[PBEsol ΔSCF on r2SCAN+rVV10 geometries] Si(100)-(2×1), with one H on each dimer atom, O atom (in C5H7NiO2; bonded to C and Ni; one of 2 alike) of the adsorbed product of the step Si-H* + Ni(acac)2 → Si-Ni(acac)* + Hacac, coverage 0.85 per nm² (remark: not checked against measurements; the product may have lower forms): core-level O 1s binding-energy shift (relative to O bonded to C and Ni in gaseous Ni(acac)2) = -1.34 eV
[LAK ΔSCF on r2SCAN geometries] amorphous In-Zn oxide (In:Zn = 1:1), O atom (neighbours Zn at 1.84 Å (which has 4 O), Zn at 1.86 Å (4 O), In at 2.05 Å (5 O); 3.91 Å from the defect) at interstitial H (charge -1; as H on metal; nearest metals Zn at 1.6 Å, In at 2.0 Å, Zn at 2.4 Å, Zn at 2.7 Å and Zn at 3.1 Å) (remark: not checked against measurements; a learned potential made the glass; usually not the lowest form at this charge; includes a lasting rearrangement of the glass; without the cell's charged background, about 0.2 eV higher per unit of positive charge): XPS chemical shift ΔE_b of the O 1s level relative to its mean in the defect-free film = -0.42 eV
[HSE06 ΔSCF on r2SCAN geometries] α-Al2O3, defect pair of a carbon atom occupying an aluminum lattice site and a lanthanum atom occupying an aluminum lattice site (C(Al)–La(Al)), charge -1, atom: O with 1 C at 1.38 Å, 2 Al at 1.95 Å and 1 La at 2.20 Å, 1.4 Å from the defect (remark: such values missed their lab check): O 1s core-level shift relative to the perfect crystal = 0.82 eV
[HSE06 ΔSCF on r2SCAN geometries] amorphous oxide of In and Ga in the atomic ratio 3:1, O atom (neighbours In at 2.05 Å (which has 4 O), In at 2.12 Å (6 O), In at 2.15 Å (6 O); 2.65 Å from the defect) at interstitial H (charge -1; as H on metal; nearest metals In at 2.0 Å, In at 2.1 Å, In at 2.1 Å, In at 2.4 Å and In at 4.0 Å) (remark: not checked against measurements; a learned potential made the glass; usually not the lowest form at this charge; without the cell's charged background, about 0.2 eV higher per unit of positive charge): XPS chemical shift ΔE_b of the O 1s level relative to its mean in the defect-free film = -0.14 eV
[r2SCAN ΔSCF] amorphous oxide of In and Zn in the atomic ratio 1:5, O atom (neighbours Zn at 1.91 Å (which has 4 O), Zn at 1.92 Å (4 O), Zn at 1.95 Å (3 O), Zn at 2.01 Å (4 O); 2.63 Å from the defect) at an O vacancy holding one H (charge +1; as H on metal; the missing O was bonded to 4 Zn; nearest metals Zn at 1.9 Å, Zn at 2.0 Å, Zn at 2.0 Å, Zn at 2.6 Å and In at 3.0 Å) (remark: not checked against measurements; a learned potential made the glass; without the cell's charged background, about 0.2 eV higher per unit of positive charge): XPS chemical shift ΔE_b of the O 1s level relative to its mean in the defect-free film = 0.34 eV
[PBEsol ΔSCF on HSE06 geometries] amorphous Al2O3 film on amorphous InGaZnO4, O atom (bonded to 1 Al at 1.76 Å and 2 In at 2.05 to 2.16 Å; 4.2 Å from the defect's centre; 2.0 Å into the amorphous InGaZnO4 from the interface) at an O vacancy with added 2 Cl (charge 0; 0.9 Å into the amorphous InGaZnO4 from the interface) in a stack (remark: atoms' shifts narrowly missed their lab check; one small model of the interface; includes a wider rearrangement of the stack): ΔBE (O 1s, same atom, with defect minus without) = 0.44 eV, initial-state term of ΔE_B(O 1s) relative to the same atom in the defect-free model = 0.45 eV, final-state (screening) contribution to the O 1s binding energy shift relative to the same atom in the defect-free structure = -0.01 eV
[PBEsol ΔSCF on HSE06 geometries] amorphous HfO2 film on amorphous In2O3, O atom (bonded to 2 In at 2.06 to 2.10 Å and 1 Hf at 2.17 Å; 4.1 Å from the defect's centre; 1.4 Å into the amorphous In2O3 from the interface) at Al on In's site with added H (charge +1; 1.0 Å into the amorphous HfO2 from the interface) in a stack (remark: atoms' shifts narrowly missed their lab check; one small model of the interface): O 1s binding energy shift relative to the average inside the defect-free amorphous In2O3 = 0.01 eV, O 1s core-level shift in the initial-state approximation, relative to the average for atoms inside the amorphous In2O3 in the absence of the defect = -0.12 eV, screening contribution to the O 1s binding-energy shift with respect to the average inside the a-In2O3 without the defect = 0.13 eV
[HSE06 ΔSCF on r2SCAN+rVV10 geometries] (101) face of alpha-cristobalite SiO2 carrying 4.9 hydroxyls per square nanometre as single silanols, O atom (in C4H12NO3Si; bonded to O and Si) of the adsorbed product of the step O-SiMe2(NMe2)* + O3 → O-SiMe(NMe2)(OOOMe)* (earlier: SiMe2(NMe2)2 binds at O-H and loses NMe2 as HNMe2), adsorption density 0.61 nm⁻² (remark: not checked against measurements; the product may have lower forms; less sure, as electrons probably drifted into a level that the hole pulls down): O 1s binding energy shift relative to O bonded to O in gas-phase O3 = -3.75 eV
[LAK ΔSCF on r2SCAN geometries] amorphous In-Ga-Zn oxide (In:Ga:Zn = 2:1:2), O atom (of a hydroxyl; neighbours In at 2.06 Å (which has 6 O), In at 2.12 Å (6 O); H at 0.999 Å; 1.0 Å from the defect) at interstitial H (charge -1; as a hydroxyl; nearest metals Zn at 2.6 Å, In at 2.6 Å, In at 2.9 Å, In at 2.9 Å and In at 3.0 Å) (remark: a learned potential made the glass; it may ionize in a larger cell; metals trap two of the electrons, and in HSE06 such forms are almost never as stable as charge +1; without the cell's charged background, about 0.2 eV higher per unit of positive charge): XPS chemical shift ΔE_b of the O 1s level relative to its mean in the defect-free film = 0.21 eV
[HSE06 ΔSCF on r2SCAN geometries] a-InGaZnO (In:Ga:Zn = 2:1:1), O atom (neighbours Ga at 2.03 Å (which has 5 O), In at 2.11 Å (5 O), In at 2.14 Å (5 O), In at 2.24 Å (4 O); 2.49 Å from the defect) at an O vacancy holding one H (charge +1; as H on metal; the missing O was bonded to 3 In; nearest metals In at 1.9 Å, In at 2.1 Å, In at 2.3 Å, In at 3.1 Å and Ga at 3.3 Å) (remark: not checked against measurements; a learned potential made the glass; without the cell's charged background, about 0.2 eV higher per unit of positive charge): XPS chemical shift ΔE_b of the O 1s level relative to its mean in the defect-free film = 0.35 eV
[PBEsol ΔSCF on HSE06 geometries] HfSiO4 on Si(001), O atom (bonded to 1 Si at 1.75 Å and 2 Hf at 2.09 to 2.17 Å; 1.9 Å from the defect's centre; 1.2 Å into the amorphous HfSiO4 from the interface) at an O vacancy (charge +2; 2.8 Å into the amorphous HfSiO4 from the interface) in a stack (remark: atoms' shifts narrowly missed their lab check; one small model of the interface; a final state kept from drawing electrons into an empty level): O 1s binding energy shift relative to the average inside the defect-free amorphous HfSiO4 = 1.15 eV, O 1s core-level shift in the initial-state approximation, relative to the average for atoms inside the amorphous HfSiO4 in the absence of the defect = 1.93 eV, screening contribution to the O 1s binding-energy shift with respect to the average inside the a-HfSiO4 without the defect = -0.78 eV
[LAK ΔSCF on r2SCAN geometries] amorphous oxide of In and Zn in the atomic ratio 1:3, random atom, no defects (remark: not checked against measurements; a learned potential made the glass): O 1s core-level binding energy shift relative to the O average in the defect-free film, averaged over the 22 sites bonded to 1 In and 3 Zn = 0.11 eV, site-averaged O 1s CLS in 4-fold zinc coordination (9 sites, site BE minus mean O BE in the defect-free film) = 0.16 eV, site-averaged Zn 2p CLS (14 sites, site BE minus mean Zn BE in the defect-free film) = -0.02 eV, shift in Zn 2p core-electron binding energy (ΔCEBE) from the Zn average of the film without defects, minimum of 14 sites = -0.45 eV, Zn 2p core-level binding energy shift relative to the Zn average in the defect-free film (maximum over 14 sites) = 0.62 eV, 1-sigma scatter of the zinc 2p core-electron binding energy shift (ΔCEBE) across 14 sites = 0.27 eV
[PBEsol ΔSCF on r2SCAN+rVV10 geometries] bare β-Si3N4(0001), O atom (in OH; bonded to H, and to Si of the surface; donating an H bond to N) of reacted HCOOH (split into OH (on Si) and CHO (on N and Si)), coverage 0.67 per nm² (remark: not checked against measurements; the surface is metastable, as it has a lower form; other products may be lower): O 1s core-level shift with respect to the O atom bound to H and C in gaseous HCOOH = -3.25 eV
[HSE06 ΔSCF] amorphous HfO2 on amorphous SiO2, O atom (bonded to 3 Hf at 1.92 to 2.13 Å; 3.9 Å from the defect's centre; 3.2 Å into the amorphous HfO2 from the other interface) at an O vacancy (charge +2; 5.5 Å into the amorphous HfO2 from the interface) in a stack (remark: atoms' shifts narrowly missed their lab check; one small model of the interface): ΔBE (O 1s, same atom, with defect minus without) = 0.69 eV
[HSE06 ΔSCF on r2SCAN geometries] a-InGaZnO (In:Ga:Zn = 2:3:1), O atom (neighbours Ga at 1.85 Å (which has 4 O), In at 2.09 Å (5 O), In at 2.17 Å (5 O); 2.74 Å from the defect) at an O vacancy with one H 3.4 Å away (charge -1; as H on metal; the missing O was bonded to 2 In, 1 Ga and 1 Zn; the metals nearest to the vacant site are In at 1.5 Å, In at 1.8 Å, In at 2.6 Å, In at 2.8 Å and Ga at 3.4 Å) (remark: not checked against measurements; a learned potential made the glass; metals trap two of the electrons, and in HSE06 such forms are almost never as stable as charge +1; without the cell's charged background, about 0.2 eV higher per unit of positive charge): XPS chemical shift ΔE_b of the O 1s level relative to its mean in the defect-free film = 0.35 eV
[r2SCAN ΔSCF] a-Al2O3 between platinum (111) contacts, O atom (bonded to 2 Al at 1.74 to 1.75 Å and 1 Pt at 2.07 Å; 1.9 Å into the amorphous Al2O3 from the electrode's outer plane) in a stack (remark: atoms' shifts narrowly missed their lab check; one small model of the interface; the shift's zero is unsure by a few tenths of an eV): O 1s binding energy shift relative to the average in amorphous Al2O3 at 3 to 5.5 Å from the metal = -0.98 eV
[r2SCAN ΔSCF] amorphous In-Zn oxide (In:Zn = 5:1), O atom (neighbours Zn at 2.09 Å (which has 4 O), In at 2.11 Å (5 O), In at 2.16 Å (5 O), In at 2.21 Å (6 O)), defect-free, quenched sample 6 (remark: not checked against measurements; a learned potential made the glass): XPS chemical shift ΔE_b of the O 1s level relative to its mean in the defect-free film = 0.57 eV
[r2SCAN ΔSCF] m-O2Zr, defect pair of a calcium atom occupying a zirconium lattice site and interstitial hydrogen (Ca(Zr)–H(i)), charge -1, atom: O with 1 H at 0.99 Å, 2 Zr at 2.11 to 2.25 Å and 1 Ca at 2.31 Å, 1.0 Å from the defect (remark: such values missed their lab check): oxygen 1s core-electron binding energy minus its value at the same site in the defect-free lattice = 1.39 eV, O 1s XPS chemical shift vs. the mean of all oxygen sites in the defect-free crystal = 1.17 eV, initial-state contribution to the O 1s core-level shift relative to the same site in the perfect crystal = 0.60 eV, final-state relaxation contribution to the O 1s BE shift from the perfect-lattice value at the same site = 0.79 eV
[PBEsol ΔSCF on HSE06 geometries] amorphous Al2O3 film on amorphous InGa3Zn2O8, O atom (bonded to 2 Al at 1.70 to 1.81 Å with an angle of 156°; 4.7 Å from the defect's centre; 3.7 Å into the amorphous Al2O3 from the other interface) at an O vacancy (charge 0; 5.2 Å into the amorphous Al2O3 from the interface) in a stack (remark: atoms' shifts narrowly missed their lab check; one small model of the interface): O 1s binding energy shift relative to the average inside the defect-free amorphous Al2O3 = -1.40 eV, O 1s core-level shift in the initial-state approximation, relative to the average for atoms inside the amorphous Al2O3 in the absence of the defect = -1.02 eV, screening contribution to the O 1s binding-energy shift with respect to the average inside the a-Al2O3 without the defect = -0.38 eV
[HSE06 ΔSCF on r2SCAN geometries] amorphous oxide of In and Ga in the atomic ratio 1:2, O atom (neighbours Ga at 1.86 Å (which has 4 O), Ga at 1.87 Å (5 O), Ga at 1.91 Å (4 O); 3.06 Å from the defect) at an O vacancy (charge +2; the missing O was bonded to 2 Ga; nearest metals Ga at 1.9 Å, Ga at 2.7 Å, Ga at 2.8 Å, In at 2.8 Å and Ga at 3.1 Å) (remark: not checked against measurements; a learned potential made the glass; without the cell's charged background, about 0.2 eV higher per unit of positive charge): XPS chemical shift ΔE_b of the O 1s level relative to its mean in the defect-free film = 0.54 eV
[r2SCAN ΔSCF on r2SCAN+rVV10 geometries] adsorbate-free Ge(100) with buckled Ge-Ge dimers in a p(2×2) arrangement, O atom (bonded to O, and to Ge of the surface; one of 2 alike) of intact adsorbed O2, adsorption density 0.78 nm⁻² (remark: not checked against measurements; at best metastable, as a reacted form is lower; less sure, as electrons probably drifted into a level that the hole pulls down): O 1s CLS relative to O coordinated to 2 H in an isolated H2O molecule = -4.19 eV, O 1s final-state shift (screening part only) vs. O bonded to 2 H in H2O(g) = -5.05 eV
[HSE06 ΔSCF on r2SCAN geometries] a-InGaZnO (In:Ga:Zn = 1:2:1), O atom (neighbours Ga at 1.83 Å (which has 4 O), Ga at 1.86 Å (4 O), In at 2.14 Å (6 O)), undefected host, quenched structure no. 6 (remark: not checked against measurements; a learned potential made the glass): XPS chemical shift ΔE_b of the O 1s level relative to its mean in the defect-free film = -0.08 eV
[HSE06 ΔSCF] orthorhombic Hf0.5Zr0.5O2(100)/amorphous SiO2 stack, O atom (bonded to 2 Hf at 2.05 to 2.59 Å and 2 Zr at 2.08 to 2.12 Å; 2.8 Å from the defect's centre; 2.9 Å into the orthorhombic Hf0.5Zr0.5O2 from the interface) at an O vacancy (charge 0; 4.5 Å into the orthorhombic Hf0.5Zr0.5O2 from the interface) in a stack (remark: atoms' shifts narrowly missed their lab check; one small model of the interface; the alloy is an ordered stand-in): ΔBE (O 1s, same atom, with defect minus without) = -0.02 eV
[r2SCAN ΔSCF on HSE06 geometries] SiO2 on polar GaN surfaces, O atom (bonded to 4 Ga at 1.91 to 2.08 Å; 0.2 Å from the defect's centre; 1.4 Å into the GaN from the interface at the Ga face (0001) of GaN) at an N vacancy (charge +3; 1.3 Å into the GaN from the interface at the Ga face (0001) of GaN) in a stack (remark: atoms' shifts narrowly missed their lab check; one small model of the interface; includes a wider rearrangement of the stack; atoms move off their sites; includes this model's interface dipole; not converged with the cell's size): O 1s binding energy shift relative to the average inside the defect-free amorphous SiO2 = 1.28 eV